Ga dangling bond with three N back-bonds plus an added O atom near the interface between Si<sub>3</sub>N<sub>4</sub> and the polar faces of Al<sub>0.25</sub>Ga<sub>0.75</sub>N, in the Al<sub>0.25</sub>Ga<sub>0.75</sub>N layer, 0.6 Å from its metal-polar (0001) boundary with Si<sub>3</sub>N<sub>4</sub> (interface 1) by r²SCAN (remark: one site in one model; shallow levels aren't counted; a lower structure may be missing; the passivant also bonds to other atoms) -> stable charge state q for E<sub>F</sub> anywhere in the Al<sub>0.25</sub>Ga<sub>0.75</sub>N band gap -1 e
Ga dangling bond with three N back-bonds where Mg replaces the Ga, near the SiO<sub>2</sub>/Al<sub>0.25</sub>Ga<sub>0.75</sub>N interface on the polar faces, in the Al<sub>0.25</sub>Ga<sub>0.75</sub>N layer, 0.6 Å from its metal-polar (0001) boundary with SiO<sub>2</sub> (interface 1) by HSE (remark: one site in one model; shallow levels aren't counted) -> stable charge state q for E<sub>F</sub> anywhere in the Al<sub>0.25</sub>Ga<sub>0.75</sub>N band gap 0.00 e